Simulation summary

r²SCAN gives the (010) surface of TaNbP2 (Pc) (4.7 Å film) (remark: doubtful) a work function of 4.59 eV.

HSE gives a neutral molybdenum-on-selenium antisite defect (Mo_{Se}) (next to 2 Mo and 1 Pt) in a sheet of PtVMoSe₆ (platinum vanadium molybdenum selenide) (calculated in a cell of 27 atoms) (remark: doubtful) a work function of 5.45 eV.

vdW-DF3-opt2 gives a neutral Pd vacancy (next to 2 In, 8 Pd and 2 W) in WPd6In (P4/mmm) (32-atom cell) a density of states within about 0.4 eV of the Fermi level of 0.673 states/eV per atom.

HSE gives a nitrogen-on-selenium substitution (NSe) (next to 3 Mg and 3 Sc) in MgScSe₂ (magnesium scandium selenide) (P3̄m1) (sublattice concentration 1/18) a density of states within about 0.4 eV of the Fermi level of 0.229 states/eV per atom.